DFT results

Calculations on the (001) surface of CaScGe2 (space group Pmmn) with r²SCAN yield a surface energy γ of 0.5 J/m^2.
Calculations on a (102)-oriented surface of LaRuPO (space group #129) with GGA-PBE yield a surface energy γ of 1.1 J/m^2.
Calculations on Li2Ca3Rh7 (space group R-3m) with r²SCAN yield a ΔHf of -0.3 eV/atom.
Calculations on a H interstitial in LaTbAl4 (space group #216) with r²SCAN (remark: 4f moments left out) yield a H binding energy (one added atom) of -0.12 eV, a relaxation volume Ω_rel of an interstitial hydrogen atom of 3.2 Å^3 and a Δμ_tot of the cell upon incorporation of a single H atom of 0.00 Bohr magnetons.
Calculations on HfO2: the (−111) surface of monoclinic HfO2 with 2 Cl, 2 F and 2 H added, structure f9ef00 with our DFT code (PBEsol) yield an E − E_start of -0.25 eV.
Calculations on Cs3Rh2I9 (space group #164) with r2SCAN+rVV10 yield a cell volume per atom of 38 Å³ per atom.
With GGA-PBE, we obtain for a (110)-oriented surface of BaIr4B4 (space group #86) (same facet, different termination) a surface energy γ of 1.4 J/m^2.
Calculations on Al2O3: α-Al2O3 with 1 Al and 1 H added, in charge state +2, structure 7f0375 with our DFT code (PBEsol) yield an E − E_start of -2.82 eV.
With r2SCAN+rVV10, we obtain for Rb2ZrO3 (space group Cmcm) a ΔHf of -2.7 eV/atom.
Calculations on Al2SnO4 (space group R3) with HSE yield a ΔHf of -2.5 eV/atom.
Calculations on Ca-doped GaN with VASP (PBE+U) yield a trap level above the valence band edge of 0.6873 eV, a peak temperature in deep level transient spectroscopy of 289 K, a PL emission energy of 2.15 eV and a rate coefficient for radiative electron capture of 0.171 10⁻¹³ cm³/s.
Calculations on Rh2HfSn (space group #225) with r²SCAN yield a cell volume per atom of 17 Å³ per atom.
Calculations on a 0.92 µm, 1×10¹⁵ cm⁻³ doped Ga3InP4 layer with VASP (mBJ) yield a V_(BR) of 55.3 V and an E-field for a hole avalanche coefficient βp of 10⁴ cm⁻¹ of 0.571 MV/cm.
Calculations on BaCeN2 (space group #129) with r²SCAN yield a net spin moment of 0.0 μ_B/atom.
Calculations on Si: silicon with 2 O and 1 S added, and 1 Si removed, in charge state +2, structure f2f748 with our DFT code (PBEsol) yield an E − E_start of -1.30 eV.
Calculations on a (011)-oriented surface of AcPdP (space group #71) with r²SCAN yield a WF of 3.3 eV.